First-principles data

At the r2SCAN level, an In atom (bonded to 5 O; 3.58 Å from the defect) at an O vacancy holding one H (charge +1; as H on metal; the missing O was bonded to 2 In and 2 Ga; nearest metals Ga at 1.9 Å, In at 2.1 Å, In at 2.3 Å, Ga at 2.5 Å and Ga at 3.7 Å) in a-InGaO (In:Ga = 1:2) (remark: not checked against measurements; a learned potential made the glass; the structure isn't a minimum in HSE06; without the cell's charged background, about 0.2 eV higher per unit of positive charge; with the core hole its sign may differ) shows an initial-state In 1s binding-energy shift (relative to its element's mean in the defect-free film) of 0.48 eV and an initial-state In 1s binding-energy shift (relative to the same atom without the defect) of 0.04 eV.
At the r2SCAN level, an In atom (bonded to 5 O and 1 H; to 6 O without the defect; 2.33 Å from the defect) at an O vacancy holding one H (charge +1; as H on metal; the missing O was bonded to 2 In and 2 Ga; nearest metals Ga at 1.9 Å, In at 2.3 Å, Ga at 2.4 Å, In at 2.5 Å and Ga at 3.4 Å) in amorphous In-Ga oxide (In:Ga = 3:1) (remark: not checked against measurements; a learned potential made the glass; the structure isn't a minimum in HSE06; includes a lasting rearrangement of the glass; without the cell's charged background, about 0.2 eV higher per unit of positive charge; with the core hole its sign may differ) shows an initial-state In 1s binding-energy shift (relative to its element's mean in the defect-free film) of 0.40 eV and an initial-state In 1s binding-energy shift (relative to the same atom without the defect) of 0.62 eV.
At the r2SCAN level, an In atom (bonded to 5 O; 3.28 Å from the defect) at interstitial H (charge -1; as H on metal; nearest metals Zn at 1.9 Å, In at 2.0 Å, Zn at 2.1 Å, Zn at 2.8 Å and In at 3.3 Å) in a-InZnO (In:Zn = 2:1) (remark: not checked against measurements; a learned potential made the glass; usually not the lowest form at this charge; without the cell's charged background, about 0.2 eV higher per unit of positive charge; with the core hole its sign may differ) shows an initial-state In 1s binding-energy shift (relative to its element's mean in the defect-free film) of -0.32 eV and an initial-state In 1s binding-energy shift (relative to the same atom without the defect) of 0.02 eV.
At the r2SCAN level, an In atom (neighbours O at 2.11, 2.17, 2.20 and 2.26 Å; H at 1.92 Å; nearest metal In at 3.16 Å; 1.92 Å from the defect) at interstitial H (charge -1; as H on metal; nearest metals In at 1.9 Å, In at 2.0 Å, Zn at 2.5 Å, In at 3.0 Å and In at 3.6 Å) in amorphous In-Ga-Zn-O (In:Ga:Zn = 10:1:1) (remark: not checked against measurements; a learned potential made the glass; usually not the lowest form at this charge; without the cell's charged background, about 0.2 eV higher per unit of positive charge; with the core hole its sign may differ) shows an initial-state In 1s binding-energy shift (relative to its element's mean in the defect-free film) of 0.54 eV and an initial-state In 1s binding-energy shift (relative to the same atom without the defect) of -0.12 eV.
At the r2SCAN level, an In atom (bonded to 5 O; 3.48 Å from the defect) at an O vacancy holding one H (charge -1; as H on metal; the missing O was bonded to 2 In and 1 Ga; nearest metals In at 1.6 Å, Ga at 1.8 Å, In at 2.2 Å, In at 3.5 Å and In at 3.5 Å) in a-InGaO (In:Ga = 2:1) (remark: not checked against measurements; a learned potential made the glass; it may ionize in a larger cell; metals trap two of the electrons, and in HSE06 such forms are almost never as stable as charge +1; without the cell's charged background, about 0.2 eV higher per unit of positive charge; with the core hole its sign may differ) shows an initial-state In 1s binding-energy shift (relative to its element's mean in the defect-free film) of 0.44 eV and an initial-state In 1s binding-energy shift (relative to the same atom without the defect) of -0.13 eV.
At the r2SCAN level, an In atom (bonded to 5 O; 3.21 Å from the defect) at interstitial H (charge -1; as H on metal; nearest metals Zn at 1.6 Å, In at 2.4 Å, Ga at 2.9 Å, In at 3.0 Å and In at 3.0 Å) in amorphous In-Ga-Zn oxide (In:Ga:Zn = 4:1:1) (remark: not checked against measurements; a learned potential made the glass; usually not the lowest form at this charge; without the cell's charged background, about 0.2 eV higher per unit of positive charge; with the core hole its sign may differ) shows an initial-state In 1s binding-energy shift (relative to its element's mean in the defect-free film) of -0.11 eV and an initial-state In 1s binding-energy shift (relative to the same atom without the defect) of -0.01 eV.
According to r2SCAN, an In atom (with a share of the trapped electrons; neighbours O at 2.11, 2.12, 2.25 and 2.44 Å; nearest metal Ga at 2.67 Å; 4.56 Å from the defect) at interstitial H (charge -1; as a hydroxyl; nearest metals Zn at 2.5 Å, Zn at 2.6 Å, Zn at 2.6 Å, Zn at 2.6 Å and In at 2.7 Å) in amorphous In-Ga-Zn oxide (In:Ga:Zn = 1:1:2) (remark: not checked against measurements; a learned potential made the glass; it may ionize in a larger cell; metals trap two of the electrons, and in HSE06 such forms are almost never as stable as charge +1; includes a lasting rearrangement of the glass; without the cell's charged background, about 0.2 eV higher per unit of positive charge; with the core hole its sign may differ) has an initial-state In 1s binding-energy shift (relative to its element's mean in the defect-free film) of 0.30 eV and an initial-state In 1s binding-energy shift (relative to the same atom without the defect) of 0.21 eV.
At the r2SCAN level, an In atom (bonded to 6 O; 3.52 Å from the defect) at an O vacancy with one H 2.7 Å away (charge -1; as H on metal; the missing O was bonded to 4 In; the metals nearest to the vacant site are In at 1.9 Å, In at 2.3 Å, In at 2.6 Å, In at 2.7 Å and In at 2.8 Å) in amorphous In-Ga-Zn-O (In:Ga:Zn = 3:1:1) (remark: not checked against measurements; a learned potential made the glass; it may ionize in a larger cell; metals trap two of the electrons, and in HSE06 such forms are almost never as stable as charge +1; without the cell's charged background, about 0.2 eV higher per unit of positive charge; with the core hole its sign may differ) shows an initial-state In 1s binding-energy shift (relative to its element's mean in the defect-free film) of 0.05 eV and an initial-state In 1s binding-energy shift (relative to the same atom without the defect) of -0.34 eV.